Formula & Symmetry & Case & Functional & Remark & E$_f$ [eV/atom] & experiment \\
\hline
orthorhombic Ag$_2$TeS$_2$Se & Cmc2$_1$, No. 36 & - & r²SCAN & - & -0.06 & - \\
PdBaSbO₆ & P312 & - & MACE-MPA-0 (machine-learned potential) & - & -1.53 & - \\
TaNbCN & P3m1 & - & MACE-MPA-0 (machine-learned potential) & - & -0.63 & - \\
trigonal MgPb$_2$SSe$_2$ & P3m1, No. 156 & - & SCAN+rVV10 & doubtful: it includes the strain energy of another functional's geometry & -0.85 & - \\
monoclinic PtPd$_5$ & C2/m, No. 12 & - & MACE-MPA-0 (machine-learned potential) & - & -0.02 & - \\
V6NiPt3 & Amm2 & - & GGA-PBEsol & - & -0.38 & - \\
monoclinic Cd$_6$MgZnS$_8$ & Pm, No. 6 & - & r²SCAN & doubtful: it includes the strain energy of another functional's geometry & -0.91 & - \\
orthorhombic Bi$_2$Se$_2$Te & Immm, No. 71 & - & OFR2 & doubtful: it includes the strain energy of another functional's geometry & -0.27 & Bi2Se2Te (R-3m): formation enthalpy -128 kJ/mol \\
cubic Hf$_{12}$Co$_3$Pt & Fm-3, No. 202 & - & GGA-PBEsol & - & -0.12 & - \\
triclinic Na$_3$Cu$_3$P$_2$Se$_2$S$_6$ & P1, No. 1 & - & PET-OMat-S+D3(BJ) (machine-learned potential) & - & -0.58 & - \\
monoclinic Sb$_3$Se$_4$ & C2/m, No. 12 & - & r2SCAN+D3(BJ) & doubtful: the cell's symmetry or starting geometry may have kept it from a lower structure & -0.18 & - \\
orthorhombic BaGeO$_3$ & P2$_1$2$_1$2$_1$, No. 19 & - & GGA-PBEsol & - & -2.39 & - \\
monoclinic Pt$_4$AuSn & P2$_1$/m, No. 11 & - & r²SCAN & - & -0.18 & - \\
monoclinic Pd$_3$NiSe$_8$ & C2/m, No. 12 & nanosheet, 1 layer & rVV10 & - & -0.09 & - \\
rhombohedral YSc$_2$Pd$_4$Zn & R-3m, No. 166 & - & PET-OMAD-S (machine-learned potential) & - & -0.81 & - \\
NaAuCo2O4 & C2/m & - & HSE & - & -1.12 & - \\
tetragonal La$_5$Ag$_4$Al & P4/mmm, No. 123 & - & r2SCAN+SOC & doubtful: it includes the strain energy of another functional's geometry & -0.29 & - \\
monoclinic Ag$_2$Ga$_2$SeTe$_3$ & C2, No. 5 & - & PBEsol+D3(BJ) & doubtful: it includes the strain energy of another functional's geometry & -0.17 & - \\
tetragonal B$_5$N$_4$P & I-4m2, No. 119 & - & r²SCAN & - & -0.84 & - \\
tetragonal RbAuC$_2$ & P4/mmm, No. 123 & - & PET-OMat-S (machine-learned potential) & - & 0.10 & - \\
CsRbPdSe2 & Imm2 & - & HSE & - & -1.03 & - \\
cubic CsRbNb$_2$N$_4$ & F-43m, No. 216 & - & r²SCAN & - & -1.03 & - \\
hexagonal PtAu & P6$_3$/mmc, No. 194 & - & GGA-PBEsol & - & 0.04 & - \\
tetragonal Sr$_4$Au$_2$O & I4/mmm, No. 139 & - & MACE-MPA-0 (machine-learned potential) & - & -1.21 & - \\
monoclinic MgZn$_3$Hf$_4$N$_8$ & C2, No. 5 & - & r²SCAN & - & -1.26 & - \\
orthorhombic Cu$_2$SiSe$_3$ & Imm2, No. 44 & - & HSE & doubtful: it includes the strain energy of another functional's geometry & -0.41 & - \\
monoclinic ScNbO$_4$ & C2/c, No. 15 & - & HSE & - & -3.19 & - \\
tetragonal Hf$_2$Ta$_4$NbC$_7$ & I4mm, No. 107 & - & TPSS & doubtful: it includes the strain energy of another functional's geometry & -0.82 & - \\
monoclinic NiPSe$_3$ & C2/m, No. 12 & - & rVV10 & not the ground state & -0.10 & - \\
Sc4O5 & I4/m & - & r²SCAN & - & -3.50 & - \\
monoclinic LaAuO$_3$ & P2$_1$/m, No. 11 & - & GGA-PBEsol & - & -1.94 & - \\
orthorhombic Sr$_2$BeP$_2$ & Cmc2$_1$, No. 36 & - & PET-OMAD-S (machine-learned potential) & - & -0.92 & - \\